1. Sn-doped non-polar orthorhombic HfO2 (Pbcn), Sn on 6.25% of cation sites, 1.56% of O sites vacant and uncompensated, relaxed lattice parameters and positions (zero stress), one Hf30Sn2O63 SQS, no configurational averaging: r2SCAN+rVV10 effective coordination number of tin 5.2, mean interatomic distance from Sn to its bonded neighbors 2.136 Å, effective coordination number of hafnium 5.8, mean interatomic distance from Hf to its bonded neighbors 2.077 Å, effective coordination number of oxygen 2.9, mean interatomic distance from O to its bonded neighbors 2.079 Å
2. polar orthorhombic (Pca2_1) ZrO2, Sn on 6.25% of cation sites, uncompensated O vacancies on 1.56% of O sites, relaxed lattice parameters and positions (zero stress), one Zr30Sn2O63 SQS, no configurational averaging: r2SCAN+rVV10 effective coordination number of tin 5.8, mean interatomic distance from Sn to its bonded neighbors 2.198 Å, effective coordination number of zirconium 6.6, mean interatomic distance from Zr to its bonded neighbors 2.143 Å, effective coordination number of oxygen 3.4, mean interatomic distance from O to its bonded neighbors 2.143 Å
3. rutile TiO2 with 1 Sn for Ti in 8 formula units, (101) film clamped to the lattice of SnO2, space group P1: r2SCAN+rVV10 (remark: not checked against measurements; for one orientation of the dopants) Sn effective coordination number 6, maximum atomic displacement of Sn relative to its ideal position 0.01 Å, maximum atomic displacement of O relative to its ideal position 0.11 Å
4. Sn-doped t-HfO2 (P42/nmc, 6.25% Sn on cation sites), in-plane lattice fixed to the polar phase's (111) plane at -2% biaxial strain, most stable orientation of this phase, one Hf30Sn2O64 special quasirandom structure: r2SCAN+rVV10 (remark: the tetragonal cell is distorted, and is tetragonal only on average) effective coordination number of tin 5.5, mean interatomic distance from Sn to its bonded neighbors 2.076 Å, effective coordination number of hafnium 6.3, mean interatomic distance from Hf to its bonded neighbors 2.120 Å, effective coordination number of oxygen 3.2, mean interatomic distance from O to its bonded neighbors 2.121 Å
5. antipolar orthorhombic (Pbca) ZrO2 with Sn on 3.12% of cation sites and uncompensated O vacancies on 3.12% of O sites, relaxed lattice parameters and positions (zero stress), one Zr31SnO62 SQS, no configurational averaging: r2SCAN+rVV10 effective coordination number of tin 3.9, mean interatomic distance from Sn to its bonded neighbors 2.396 Å, effective coordination number of zirconium 6.7, mean interatomic distance from Zr to its bonded neighbors 2.146 Å, effective coordination number of oxygen 3.4, mean interatomic distance from O to its bonded neighbors 2.145 Å
6. tetragonal (P42/nmc) ZrO2 with Sn on 12.5% of the cation sites, stress-free, one quasi-random Zr28Sn4O64 cell: r2SCAN+rVV10 effective coordination number of tin 5.5, mean interatomic distance from Sn to its bonded neighbors 2.056 Å, effective coordination number of zirconium 6.4, mean interatomic distance from Zr to its bonded neighbors 2.142 Å, effective coordination number of oxygen 3.1, mean interatomic distance from O to its bonded neighbors 2.132 Å
7. perovskite SrTiO3 with 2 Sn for Ti in 8 formula units, one quasi-random cell, stress-free, space group Cmc21: r2SCAN+rVV10 (remark: not checked against measurements; its symmetry isn't settled) Sn effective coordination number 6, maximum atomic displacement of Sn relative to its ideal position 0.01 Å, ⟨Ti–X⟩ bond length 1.953 Å, shortest Ti–ligand distance 1.866 Å, Ti effective coordination number 5.8, maximum atomic displacement of Ti relative to its ideal position 0.10 Å
8. ZrO2:Sn (Pca2₁, Sn on 3.12% of cation sites), relaxed lattice parameters and positions (zero stress), one Zr31SnO64 SQS, no configurational averaging: r2SCAN+rVV10 effective coordination number of tin 6.5, mean interatomic distance from Sn to its bonded neighbors 2.116 Å, effective coordination number of zirconium 6.7, mean interatomic distance from Zr to its bonded neighbors 2.146 Å, effective coordination number of oxygen 3.4, mean interatomic distance from O to its bonded neighbors 2.144 Å
9. TiO2:Sn (rutile, 1 Sn_Ti in 8 f.u.), (001) epitaxial film at a biaxial misfit strain of 0%, C2/m phase: r2SCAN+rVV10 (remark: not checked against measurements) Sn effective coordination number 6, maximum atomic displacement of Sn relative to its ideal position 0.00 Å, maximum atomic displacement of O relative to its ideal position 0.09 Å
10. Sn-doped t-HfO2 (P42/nmc, 18.8% Sn on cation sites), relaxed lattice parameters and positions (zero stress), one Hf26Sn6O64 SQS, no configurational averaging: r2SCAN+rVV10 (remark: the tetragonal cell is distorted, and is tetragonal only on average) effective coordination number of tin 5.7, mean interatomic distance from Sn to its bonded neighbors 2.063 Å, effective coordination number of hafnium 6.3, mean interatomic distance from Hf to its bonded neighbors 2.122 Å, effective coordination number of oxygen 3.1, mean interatomic distance from O to its bonded neighbors 2.111 Å
11. HfO2:Sn (Pca2₁, Sn on 6.25% of cation sites), relaxed lattice parameters and positions (zero stress), one Hf30Sn2O64 SQS, no configurational averaging: r2SCAN+rVV10 effective coordination number of tin 6.6, mean interatomic distance from Sn to its bonded neighbors 2.117 Å, effective coordination number of hafnium 6.8, mean interatomic distance from Hf to its bonded neighbors 2.131 Å, effective coordination number of oxygen 3.4, mean interatomic distance from O to its bonded neighbors 2.129 Å
12. non-polar orthorhombic (Pbcn) ZrO2 with Sn on 25% of the cation sites, stress-free, one quasi-random Zr24Sn8O64 cell: r2SCAN+rVV10 effective coordination number of tin 5.9, mean interatomic distance from Sn to its bonded neighbors 2.069 Å, effective coordination number of zirconium 5.8, mean interatomic distance from Zr to its bonded neighbors 2.095 Å, effective coordination number of oxygen 2.9, mean interatomic distance from O to its bonded neighbors 2.088 Å